Crystal, Symmetry, Case, Method, Result
BaSrCuGe, -, "(11-20) film, about 9 Å thick (on the ordered crystal's own axes)", GGA-PBEsol, length of lattice vector a 7.486 Å; unit cell dimension b 8.707 Å; avg. NN distance rNN 2.752 Å; vertical distance between the top and bottom atoms 6.939 Å
BaMg2AgGe, I4mm, "Zn substituting for Ge, 1 in 5", r²SCAN, "length of lattice vector a 4.622 Å; lattice constant c 11.99 Å; doped-site bond distance d_avg, averaged over the 5 nearest neighbours 2.792 Å; ΔV_atom/V_atom 0.424 %"